Computed values

BeU2 (space group P6/mmm, hexagonal) by DFT-r2SCAN -> volume 16 Å³ per atom
GeTa2Te4 (space group C2/c, monoclinic) by DFT-r2SCAN -> volume 28 Å³ per atom
SnRu5W2B2 (space group Cmmm, orthorhombic) by DFT-PBE -> volume 14 Å³ per atom
MnPO4 (manganese(III) phosphate) (space group C2/c, monoclinic) by r2SCAN+U -> volume 11 Å³ per atom
LuSBr (space group P4/nmm) by r2SCAN+rVV10 -> volume 27 Å³ per atom
Cu7Na2S8 (space group R-3m, rhombohedral) by DFT-r2SCAN -> volume 17 Å³ per atom
Ca3AsI3 (space group I4132, cubic) by r2SCAN+rVV10 -> volume 34 Å³ per atom
NiTiP (space group P-62m, hexagonal) by DFT-r2SCAN -> volume 12 Å³ per atom
CoTiGe (space group F-43m, cubic) by DFT-r2SCAN -> volume 15 Å³ per atom
VCl2 (vanadium(II) chloride) (space group Pnnm, orthorhombic) by DFT-r2SCAN -> volume 21 Å³ per atom
YLi2RbF6 (space group P21/m, monoclinic) by DFT-r2SCAN -> volume 14 Å³ per atom
MnRbIO6 (space group P312, trigonal) by DFT-r2SCAN -> volume 16 Å³ per atom